{"formula": "CdIn2Te4", "sg": "I4/m", "xc": "PET-OMAD-S (machine-learned potential)", "lowest optical-branch frequency at the BZ center (negative for an imaginary mode) [cm⁻¹]": 30.30}
{"formula": "Zn4Mg4S5Se3", "sg": "R3m", "xc": "PET-OMAD-S (machine-learned potential)", "lowest optical-branch frequency at the BZ center (negative for an imaginary mode) [cm⁻¹]": 24.75, "κl,avg (300 K) [W/(m K)]": 8.271, "in-plane (⊥ c) lattice thermal conductivity at 300 K [W/(m K)]": 9.878, "κph ∥ c at 300 K [W/(m K)]": 5.057, "direction-averaged lattice contribution to the thermal conductivity at 300 K with every element isotopically pure [W/(m K)]": 8.624}
{"formula": "InAg2Cu", "sg": "I4/mmm", "xc": "optB88-vdW", "cell volume per atom [Å³/atom]": 18.0}
{"formula": "barium aluminum niobate", "sg": "Fm-3m", "xc": "r²SCAN", "ΔEf [eV/atom]": -3.28}
{"formula": "ScTiMn4", "sg": "F-43m", "case": "-2% biaxial strain in the (111) plane", "xc": "PBEsol+DMFT", "theoretical band gap Eg [eV]": 0.00}
{"formula": "CoCrTa2", "sg": "I4/mmm", "xc": "HSE", "magnetic moment [Bohr magnetons per atom]": 0.30}
{"formula": "Y3Si", "sg": "Pm-3m", "xc": "OFR2", "cell volume per atom [Å³/atom]": 24.6}
{"formula": "HgCd4SeTe4", "sg": "I-4", "xc": "PET-MAD-S 1.6 (machine-learned potential)", "ΔEf [eV/atom]": -0.54}
{"formula": "Mg2LaNbO6", "sg": "R3", "xc": "optB86b-vdW", "remark": "doubtful", "conduction-band effective mass [mₑ]": 2.71}
{"formula": "IrMn", "sg": "Pmma", "xc": "PET-OMAD-S (machine-learned potential)", "remark": "not the ground state", "lowest optical-branch frequency at the BZ center (negative for an imaginary mode) [cm⁻¹]": 113.4}
{"formula": "Ag2SnSTe2", "sg": "Cmc21", "xc": "optPBE-vdW", "ΔEf [eV/atom]": -0.16}
{"formula": "Ta3TiC2Sn2", "sg": "P3m1", "xc": "GGA-PBEsol", "resistivity ρ at 300 K [μΩ cm]": 22.1}
{"formula": "SrCu2O2", "sg": "I41/amd", "xc": "PBEsol0", "theoretical band gap Eg [eV]": 3.85, "measured": "band gap = 3.3 eV (298 K)"}
{"formula": "Cu8Ag", "sg": "I4/mmm", "case": "(001) in-plane biaxial strain of +1.6%", "xc": "r²SCAN", "cell length a [Å]": 2.687, "unit-cell edge length c [Å]": 30.44, "D_calc [g/cm^3]": 9.313, "nearest-neighbor distance averaged over all atoms [Å]": 2.514, "distance from silver to the closest atom in its first coordination shell [Å]": 2.687, "maximum first-shell bond length around silver [Å]": 2.730}
{"formula": "NbMo2TiC4", "sg": "Pmm2", "xc": "HISS", "theoretical band gap Eg [eV]": 0.00}
{"formula": "RhHfP", "sg": "F-43m", "xc": "DFT-LDA", "conduction-band effective mass [mₑ]": 0.73}
{"formula": "CuPt4Ta3", "sg": "Pmmm", "case": "lattice parameters set to Ta3Ru4Cu values", "xc": "GGA-PBEsol", "density of states within about 0.2 eV of the Fermi energy [states/eV per atom]": 0.676}
{"formula": "BiAgSrBa", "sg": "F-43m", "case": "lattice parameters set to BaCaAgBi values", "xc": "GGA-PBEsol", "density of states within about 0.2 eV of the Fermi energy [states/eV per atom]": 0.068}
{"formula": "PtMoNb2", "sg": "P4/mmm", "xc": "GGA-PBEsol", "remark": "without LO-TO splitting", "highest Γ-point phonon frequency [cm⁻¹]": 237}
{"formula": "MgPb6Se7", "sg": "I4/mmm", "xc": "HSE", "theoretical band gap Eg [eV]": 1.06}
{"formula": "GaAl3As2Bi2", "sg": "P3m1", "case": "on the lattice of GaAl3As2Sb2", "xc": "GGA-PBEsol", "density of states within about 0.2 eV of the Fermi energy [states/eV per atom]": 0.069}
{"formula": "zinc oxide", "sg": "R3m", "case": "+4.5% strain along [0001], no Poisson relaxation", "xc": "LAK", "theoretical lowest direct band-gap energy E_dir [eV]": 1.284, "measured": "unstrained ZnO (P63mc): band gap = 3.37 eV (300 K)"}
{"formula": "aluminum phosphide", "sg": "P42/mnm", "case": "(100) in-plane biaxial strain of -3%", "xc": "GW (G₀W₀@PBE)", "theoretical lowest direct band-gap energy E_dir [eV]": 2.970, "measured": "unstrained AlP (zincblende, F-43m): smallest direct gap = 3.62 eV (298 K)"}
{"formula": "Mo6B3C", "sg": "Amm2", "case": "(001) in-plane biaxial strain of -0.5%", "xc": "r²SCAN", "remark": "without LO-TO splitting", "highest Γ-point phonon frequency [cm⁻¹]": 583}